DFT (PBEsol) gives BaSr₂Cu intermetallic (space group R-3m, no. 166) a cell volume per atom of 43.6 Å3/atom.
PET-OMat-S (machine-learned potential) predicts that VMo4GeSi2 (space group I4/mcm) has a cell volume per atom of 14.4 Å3/atom.
r2SCAN meta-GGA predicts that Sr3Bi2O (space group Cmcm) has a cell volume per atom of 31.1 Å3/atom.
DFT-LDA gives Rb₄AuBr₂Cl (space group P2/m, no. 10) a cell volume per atom of 35.8 Å3/atom.